First-principles data

ωB97M-V/SMD//B3LYP-D4 with no outer waters run on aqueous [Ba(H2PO4)(H2O)8]⁺ ion, capped square antiprismatic, singlet, ligand bound by 1 phosphoryl O, protonated at phosphoryl O ×2; ligand, in any protonation state: phosphate finished: Ba–O (ligand phosphoryl) Wiberg bond order = 0.05, Ba–H₂O Wiberg bond order (highest value) = 0.04